DFT results

Task: estimate the optB88-vdW//r2SCAN+rVV10 result for the reaction Si-H* + hexyne → Si-(hexyne·H)* (hexyne = 3-hexyne) on H-capped silicon (100)-(2×1) surface, one H on each atom of the dimers (supercell area of 1.18 nm²) (remark: r2SCAN+rVV10 missed its lab check on barriers; a higher saddle may lie on the way; an unconfirmed saddle).
Answer: ΔE‡ (from the adsorbed state) 1.22 eV and E<sub>TS</sub> relative to the separated reactants 0.71 eV

Q: What does rev-vdW-DF2//r2SCAN+rVV10 give for the reaction C4H7O2* + H* → C3H8 + CO2* at a full inhibitor layer of butanoic acid (bound by nPrCOOH + NH2* → C4H7O2* + NH3; 4.3 per nm²) on a-Si<sub>3</sub>N<sub>4</sub> with an areal density of 4.3 per nm² for NH<sub>2</sub> and 4.3 per nm² for NH (supercell area of 1.16 nm²) (remark: r2SCAN+rVV10 missed its lab check on layers' densities and losses; its edge-sharing tetrahedra may be unusually reactive; one patch of a glass that a learned potential made; the slab has a lower form)?
A: The E<sub>a</sub> is 3.42 eV, the reaction energy to the adsorbed products is 0.19 eV, the energy change of reaction, with the gaseous product released from the surface is 0.49 eV and the energy of desorption of the volatile product is 0.30 eV.

Task: estimate the r2SCAN+rVV10 result for the reaction MoO2Br* + H2 → MoHOBr(OH)* on methylated amorphous SiO2 (a model of SiOCH), with 2.8 Si-CH3 and 1.4 OH per nm², carrying the product of O-H* + MoO2Br2 → O-MoO2Br* + HBr (1.45 nm² cell) (remark: not checked against measurements; one patch of a glass that a learned potential made; the slab may have a lower form).
Answer: ΔE‡ (from the adsorbed state) 1.60 eV, E<sub>TS</sub> relative to the separated reactants 1.56 eV and E(adsorbed products) − E(separated reactants) 0.51 eV

Task: estimate the RPBE//r2SCAN+rVV10 result for the etch step (*Ge)(*Si)SiCl2 → the surface without it + SiCl2(g) (SiCl2 leaving; once the site has reacted with 1 HCl) on Si0.5Ge0.5(100)-(2×1), with one Cl on each dimer atom (1.22 nm² cell) (remark: r2SCAN+rVV10 missed its lab check on barriers; a lower path may exist; includes the strain of a crowded layer; one random arrangement of the alloy; the saddle may be that of another motion).
Answer: E<sub>a</sub> 1.46 eV and highest overall barrier between any state and a later state, with the desorption step counted 1.46 eV

Q: What does RPBE//r2SCAN+rVV10 give for the reaction O-AlMe2* + O3 → O-AlMe(OOOMe)* (oxidant's insertion; following O-H* + AlMe3 → O-AlMe2* + CH4; the grafted Al is bonded to one O and one OH of the surface) on hydroxylated alpha-Al<sub>2</sub>O<sub>3</sub> (0001) surface with 15.3 bridging OH groups per square nanometre (surface supercell of 1.37 nm²) (remark: not checked against measurements; a barrierless path may exist; a lower path may exist; a spin crossing wasn't calculated; its electronic state is in doubt; one determinant describes ozone poorly; the surface has already gained unpaired spins)?
A: The transition-state energy relative to the adsorbed state is 0.24 eV and the energetic span of the reaction path (largest rise from any state to a later one) is 0.24 eV.

Q: What does optB88-vdW//r2SCAN+rVV10 give for the reaction [C2H5O]* + MoCl5 → Cl* + [C2H5O]MoCl4 at a full inhibitor layer of ethanol (bound by EtOH → C2H5O* + ½ H2; 6.7 per nm²) on pristine (100) surface of TiN (supercell area of 1.78 nm²) (remark: not checked against measurements; from a constrained structure, not a true saddle; the adsorbed precursor is ionized, so this holds only at about one per cell)?
A: The ΔE‡ (from the adsorbed state) is 2.10 eV.